Simulation summary

ZnInGaO4 (R3m), P on In's site, ordered model, charge +2, no free-carrier scattering, 1e20 defects/cm³, averaged over directions by r2SCAN + T-matrix and Boltzmann transport (remark: this method missed its lab check on dopants that give free carriers; the defect's scattering is probably a little low; the real, disordered material conducts heat much less well; probably a little high, from the phonon mesh) => 300 K thermal resistivity rise due to defects 11 m K/kW